First-principles data

Formula & Symmetry & System & Method & Remark & Volume [A^3/atom] \\
\hline
MgMnRu4Ga2 & P4/mmm & at 2.5 GPa & r2SCAN+rVV10 & doubtful & 13 \\